Calculated properties

Calculations on gaseous LaCp2 (name: bis(cyclopentadienyl)lanthanum) with binary-encounter-Bethe (BEB) theory on Hartree-Fock orbitals with an ωB97M-V threshold (remark: not checked against measurements; Hartree-Fock's electronic state may differ from DFT's) yield a peak total electron-impact ionization cross section of 27.9 Å² and an electron energy at the peak of the ionization cross section of 66 eV.
Calculations on an unsupported (-101) nanosheet comprising 3 cationic layers of m-HfO2 (P21/c) (clean surface) with r2SCAN+rVV10 (remark: not checked against measurements; the film left that phase as it relaxed, and what it became depends on the search) yield a mean bond length of O bound to 2 cations (at the surface) of 1.99 Å, a mean Bader charge of O bound to 2 cations (at the surface) of -1.27 e, a mean bond length of O bound to 3 cations (at the surface) of 2.10 Å and a mean Bader charge of O bound to 3 cations (at the surface) of -1.29 e.
With r2SCAN ΔSCF on r2SCAN+rVV10 geometries, we obtain for a C atom (in C2H6Al; bonded to 3 H and Al; one of 2 alike) of reacted AlMe3 (split into C2H6AlF (with F from the slab, with no bond to the surface) and CH3 (on Si)) on β-Si3N4(0001) with 6.0 F and 6.0 NH per nm² (surface coverage 0.67 nm⁻²) (remark: its lab check passed, but had no case like this; other products may be lower) a core-level C 1s binding energy (from the vacuum level of the adsorbate-free surface, calibrated to one measured line) of 289.30 eV.
With rev-vdW-DF2//r2SCAN+rVV10, we obtain for the removal of one surface atom as H2O(g) on initially bare bixbyite Y2O3(111), after adsorbing 3.1 HCl per nm² (1.94 nm² cell) (remark: not checked against measurements; a rebuilt layer, which a real surface needn't reach; an upper bound) a removal energy (at the easiest site found, with any ligands taken from the surface) of 1.77 eV.
With HSE06, we obtain for polar Pca2₁ HfO2 with cation-site Gd and anion-site F fractions of 6.25% and 3.12% respectively (at zero stress, single quasirandom Hf30Gd2O62F2 supercell without domain walls, tensor axes: 1 long axis, 3 along P (P = 0 in fluorite)) (remark: not checked against measurements) an elastic constant C44 of 93 GPa, an elastic constant C55 of 83 GPa and an elastic constant C66 of 125 GPa.
With r2SCAN, we obtain for an O atom (bonded to 3 In; 2.58 Å from the defect) at an O vacancy holding one H (charge -1; as H on metal; the missing O was bonded to 1 In, 1 Ga and 1 Zn; nearest metals Ga at 1.4 Å, In at 1.7 Å, Zn at 2.2 Å, Zn at 3.3 Å and In at 3.5 Å) in a-InGaZnO4 (remark: such values missed their lab check; a learned potential made the glass; metals trap two of the electrons, and in HSE06 such forms are almost never as stable as charge +1) a quadrupole coupling C_Q of ¹⁷O of 5.33 MHz and a field-gradient asymmetry η of 0.50.
Calculations on gaseous Mo(NtBu)F (name: (tert-butylimido)fluoromolybdenum) with PBE0-D3(BJ)//ωB97X-D3(BJ) (remark: not checked against measurements) yield a vertical ionization energy of 7.85 eV, an adiabatic ionization energy of 7.48 eV, a vertical electron affinity of 0.80 eV, an adiabatic electron affinity of 0.87 eV and an anion vertical detachment energy of 0.88 eV.
With r2SCAN, we obtain for a Ga atom (bonded to 3 O; to 4 O without the defect; 1.34 Å from the defect) at an O vacancy holding one H (charge -1; as H on metal; the missing O was bonded to 1 In, 2 Ga and 1 Zn; nearest metals Ga at 1.3 Å, In at 1.7 Å, Zn at 2.7 Å, Ga at 3.1 Å and Zn at 3.3 Å) in amorphous indium gallium zinc oxide with an atomic ratio of In:Ga:Zn = 2:1:3 (remark: not checked against measurements; a learned potential made the glass; metals trap two of the electrons, and in HSE06 such forms are almost never as stable as charge +1; without the cell's charged background, about 0.2 eV higher per unit of positive charge; with the core hole its sign may differ) an initial-state Ga 1s binding-energy shift (relative to its element's mean in the defect-free film) of 0.26 eV and an initial-state Ga 1s binding-energy shift (relative to the same atom without the defect) of 0.11 eV.
With r2SCAN+rVV10, we obtain for polar orthorhombic (Pca21) HfO2 with Sr on 6.25% of the cation sites and compensating vacancies on 3.12% of the O sites ((001) film at 0% biaxial strain, one quasi-random Hf30Sr2O62 cell) a mean Bader charge of Sr of 1.59 e, a mean Bader charge of Hf of 2.72 e and a mean Bader charge of O of -1.37 e.
Calculations on interstitial Li in MgO [Fm-3m] with HSE06 + a hydrogenic model with r2SCAN's band mass (remark: a lower state may be missing; the host's gap may be too narrow; this method missed its lab check) yield a transition level above valence band (+1/0) of 6.49 eV and a transition level below conduction band (+1/0) of 0.05 eV.
With r2SCAN, we obtain for tungsten carbide [No. 187] (WC prototype, [2-1-10] tensile loading, all other stresses zero) a true tensile stress (at 30% tensile strain) of 66.5 GPa.
With r2SCAN with HSE06 band edges, we obtain for S on O's site in cubic Sc2O3 [Ia-3] (remark: a further charge may be stable) a highest stable charge of 6 e and a lowest stable charge of 0.00 e.
Calculations on the fourth transition state in the aqueous cleavage of the Si-N bond of Si(NH2)F2-NH2 (a cluster model of silicon nitride) by F⁻ (3 further explicit waters, etchant at 1 mol/L, associative path; at this point: Si-F forms) with ωB97M-V/SMD//B3LYP-D4 yield a Si-N Wiberg bond order (bond to the leaving group) of 0.46, an intrinsic atomic orbital charge on the central Si of 1.89 e, an intrinsic atomic orbital charge on the leaving N of -0.76 e and a Si-F Wiberg bond order (forming bond) of 0.16.
Calculations on a Zn atom (bonded to 4 O; 3.24 Å from the defect) at interstitial H (charge -1; as a hydroxyl; nearest metals Zn at 2.6 Å, In at 2.7 Å, In at 2.7 Å, Zn at 2.9 Å and In at 2.9 Å) in amorphous In-Ga-Zn oxide (In:Ga:Zn = 2:1:2) with r2SCAN (remark: not checked against measurements; a learned potential made the glass; it may ionize in a larger cell; metals trap two of the electrons, and in HSE06 such forms are almost never as stable as charge +1; without the cell's charged background, about 0.2 eV higher per unit of positive charge; with the core hole its sign may differ) yield an initial-state Zn 1s binding-energy shift (relative to its element's mean in the defect-free film) of -0.19 eV and an initial-state Zn 1s binding-energy shift (relative to the same atom without the defect) of -0.03 eV.
With ωB97M-V//ωB97X-D3(BJ), we obtain for the gas-phase silylation MoH2Cp2 + SiH2Cl2 → MoH(SiHCl2)Cp2 + H2 a Eckart tunneling factor at the highest transition state (100 °C) of 1.1, a Eckart tunneling factor at the highest transition state (200 °C) of 1.1, a Eckart tunneling factor at the highest transition state (300 °C) of 1.1 and a Eckart tunneling factor at the highest transition state (400 °C) of 1.
With PBEsol, we obtain for Cl on the O site (Cl_{O}) in β-gallium oxide (+1 charged defect at the 3-coordinated O site linking two Ga-centered octahedra) a distance from Cl to Ga (the nearest Ga) of 2.28 Å, a stretching force constant between Cl and Ga (the nearest Ga) of 5.0 eV/Å², a distance from Cl to Ga (the 2nd to 3rd nearest Ga) of 2.38 Å and a stretching force constant between Cl and Ga (the 2nd to 3rd nearest Ga) of 3.1 eV/Å².